First-principles data

Ta2SiSe2, isolated sheet, at the lattice parameters of Ta2SiS2 by PBE+rVV10L => work function 4.70 eV
HZO (HfZrO4) (space group P-4m2, #115) by GLLB-SC (remark: doubtful) => hole mass (harmonic mean over directions) 1.613 m_e
Cr2OSeCl2 (space group Pmm2, #25), at the lattice parameters of Cr2OSeBr2 by rev-vdW-DF2 => largest spin moment on one atom 3.073 μB
germanium monoxide (GeO) (space group P4/nmm, #129) by r²SCAN+rVV10 => lattice constant a 3.554 Å, lattice constant c 4.303 Å, density 5.415 g/cm³, mean distance to the nearest neighbour 2.054 Å
CoPt2Ni2 (space group Imm2, #44) by PBE => density of states within about 0.2 eV of the Fermi level 1.245 states/eV per atom, spin polarisation near the Fermi level -67.76 %, largest spin moment on one atom 1.889 μB
NbWS4 (space group P-6m2), on the lattice of NbWSe4 by rVV10 => elastic constant C33 9.73 GPa, elastic constant C44 5.66 GPa
TeSe (space group I4/mmm, #139) by PET-MAD-S 1.6 (machine-learned potential) => energy relative to the P4/mmm order -25.17 meV/atom
InGa2Bi3 (space group P3m1, #156), (0001) plane strained biaxially by -0.8% by PBEsol => density of states within about 0.2 eV of the Fermi level 0.122 states/eV per atom, energy relative to the unstrained cell 0.939 meV/atom, mean in-plane stress, positive in tension -0.590 GPa
VMo2Si6 (space group Fmmm, #69), (100) plane strained biaxially by -1.5% by PBE => lattice constant a 4.546 Å, lattice constant b 7.737 Å, lattice constant c 13.34 Å, density 5.823 g/cm³, mean distance to the nearest neighbour 2.550 Å, shortest distance from V to its first shell of neighbours 2.540 Å
SnSi2O6 (space group C2, #5), (001) plane strained biaxially by -0.8% by vdW-DF-cx => hole mass (harmonic mean over directions) 2.872 m_e, energy relative to the unstrained cell 0.393 meV/atom, mean in-plane stress, positive in tension -0.595 GPa
Ba2ZrRuO6 (space group Fm-3m) by PBE => formation energy -2.55 eV/atom
Si4GeSn3 (space group R3m, #160), +1.6% biaxial strain parallel to (0001), zero out-of-plane strain by PBE => density of states within about 0.2 eV of the Fermi level 0.158 states/eV per atom, energy relative to the unstrained cell 4.984 meV/atom, mean in-plane stress, positive in tension 1.844 GPa
indium bismuthide (InBi) (space group Pmmn, #59), (001) plane strained biaxially by -2% by PBEsol => lattice constant a 5.438 Å, lattice constant b 6.077 Å, lattice constant c 3.451 Å, density 9.430 g/cm³, mean distance to the nearest neighbour 3.039 Å, shortest distance from In to its first shell of neighbours 3.039 Å
Ge2SeTe, sheet, +2% uniaxial strain in its plane, at right angles to a shortest lattice vector by LDA => electron affinity 3.84 eV
Ag2Nb2O3Se3 (space group R3, #146), P = 16 GPa by PBE => density 7.397 g/cm³, mean distance to the nearest neighbour 2.197 Å, shortest distance from Nb to its first shell of neighbours 1.920 Å, longest distance from Nb to its first shell of neighbours 1.921 Å, change in volume -15.72 %
Sr3ZrSn2O9 (space group Cmmm, #65), (010) plane strained biaxially by +1% by PBEsol => electron effective mass 0.31 m_e
YLuTaNbO8 (space group P2, #3) by mBJ => hole mass (harmonic mean over directions) 2.259 m_e
Bi2InSbS6, isolated sheet by HSE06@PBE (remark: doubtful) => ionization potential 6.25 eV
Sr2HfSnO6 (space group I4/m, #87) by PW91 => electron effective mass 0.38 m_e
Mn2SbPb (space group P-6m2, #187), +2% biaxial strain parallel to (0001), zero out-of-plane strain by PBEsol => magnetic moment 1.68 μB/atom
Cs3BiSbI9 (space group P3m1, #156) by PBEsol => formation energy -1.26 eV/atom
CuSn2ZnO4 (space group P4mm), at 2 GPa by r²SCAN+D3(BJ) => lattice constant a 3.792 Å, lattice constant c 7.567 Å, density 6.569 g/cm³, mean distance to the nearest neighbour 2.029 Å
ZrHf2Nb2N5 (space group Imm2), on the lattice of ZrTi2Nb2N5 by r2SCAN => density of states within about 0.2 eV of the Fermi level 0.351 states/eV per atom
ZnTe (space group P6422) by PBEsol => lowest optical phonon at the zone centre (negative if imaginary) 50.00 cm⁻¹
Ta2VC3 (space group Immm, #71), +1.5% biaxial strain parallel to (100), zero out-of-plane strain by LDA => mean distance to the nearest neighbour 2.155 Å, shortest distance from Ta to its first shell of neighbours 2.165 Å, longest distance from Ta to its first shell of neighbours 2.218 Å
Sr2ZrPbO6 (space group Pmm2, #25) by HSE06@PBE => calculated band gap 2.28 eV
Na4MgTe2Cl2 (space group I4/mmm), -1.5% uniaxial strain along [110] by PBEsol => calculated band gap 0.64 eV
Sn2SbS2Cl3 (space group Cmc21) by rev-vdW-DF2 => density 3.916 g/cm³, mean distance to the nearest neighbour 2.644 Å, lattice constant a 4.029 Å, lattice constant b 13.84 Å, lattice constant c 16.11 Å, mean distance from the Cl site to its 2 nearest neighbours 2.759 Å
GaB2N2Sb (space group Cm), on the lattice of AlB2N2Sb by rVV10 => calculated band gap 0.00 eV
RbKBrI (space group P4/mmm), +2.4% biaxial strain in the (001) plane by r2SCAN => calculated smallest direct gap 4.417 eV
VCl2 (space group C2/m), +0.75% biaxial strain in the (001) plane by PBE+D3(BJ) => magnetic moment 0.00 μB/atom
NaAgO (space group F-43m, #216), (001) plane strained biaxially by -2% by PBEsol => density 5.761 g/cm³, mean distance to the nearest neighbour 2.396 Å, shortest distance from Na to its first shell of neighbours 2.396 Å, longest distance from Na to its first shell of neighbours 2.396 Å, strain normal to the (001) plane 1.192 %